The vacancy–C complex (V_{N}–C_{N}) in wurtzite aluminum nitride (space group #186) (charge +1, spin 1/2, about Cs symmetry, nucleus: Al with 3 N at 1.90 to 1.92 Å and 1 C at 1.99 Å, 5.98 Å from the atom with the most spin) was studied in DD-PBE0 on HSE06 geometries, where its ²⁷Al nuclear quadrupole coupling constant (NQCC) equals 2.07 MHz and its local spin population from Voronoi analysis equals 0.019 electrons.
Within PBEsol on HSE06 geometries, C on O's site in α-Al2O3 (space group R-3c) (charge -1, spin 1/2, about C2 symmetry, nucleus: Al with 5 O at 1.87 to 2.10 Å and 1 C at 1.96 Å, 1.96 Å from the atom with the most spin, mean of 2 alike) is found to have a ²⁷Al nuclear quadrupole coupling constant (NQCC) of -11.4 MHz and a local spin population from Voronoi analysis of 0.030 electrons.
Within DD-PBE0 on HSE06 geometries, the As–Al complex (As_{Si}–Al_{Si}) in alpha-quartz silica (space group #154) (charge +1, spin 1/2, about C1 symmetry, nucleus: Al with 4 O at 1.68 to 1.81 Å, part of the defect, 1.81 Å from the atom with the most spin) (remark: HSE06, which gave the structure, may spread the hole too far; the sign means little, as η is near 1) is found to have a ²⁷Al nuclear quadrupole coupling constant (NQCC) of -12.6 MHz.
An Al dopant on a Zr site in HZO (space group #7) (polar orthorhombic phase, Hf and Zr in alternate (001) planes, charge 0, spin 1/2, about C1 symmetry, nucleus: Al with 6 O at 1.92 to 2.00 Å, part of the defect, 1.97 Å from the atom with the most spin) was studied in PBEsol on HSE06 geometries (remark: a lower, rearranged state exists), where its ²⁷Al nuclear quadrupole coupling constant (NQCC) equals 3.10 MHz and its local spin population from Voronoi analysis equals -0.007 electrons.